Computed values

| Compound | Space group | System | Theory | Result |
|---|---|---|---|---|
| trigonal S1 Se1 Sn1 | P3m1 | periodic 4/4 multilayer | rev-vdW-DF2 | hole mass (harmonic mean over directions) 0.583 m_e |
| Nb6CoRh | Pm-3 | 1 + 1 superlattice | DFT (r2SCAN) | volume 16.6 Å³/atom |
| orthorhombic B3 Nb1 Ta1 | Amm2 | periodic 1/1 multilayer | PBEsol+DMFT | largest lasting moment of a d shell in the paramagnet 0.070 μB; largest instantaneous moment of a d shell 1.681 μB; mass enhancement of the quasiparticles 1.033 |
| monoclinic Al2 As1 Bi1 H2 Rb2 | Pm | periodic 1/1 multilayer | hybrid DFT (HSE06) | volume 26.2 Å³/atom |
| WV2Re2Al | Imm2 | 1 + 1 superlattice | MACE-MPA-0 (machine-learned potential) | volume 14.9 Å³/atom |
| Zr4Ta2BiSb | P4/mmm | 1 + 1 superlattice | OFR2 | volume 21.0 Å³/atom |
| monoclinic Al1 Ga1 In1 N4 Sc1 | Pm | periodic 1/1 multilayer | LAK | reflectance at 589 nm 17.57 %; refractive index at 589 nm 2.444; extinction coefficient at 589 nm 0.000; refractive index at 193 nm 2.328; extinction coefficient at 193 nm 1.609 |
| trigonal Na2 Se2 Sr1 | P-3m1 | - | WC | calculated band gap 2.34 eV |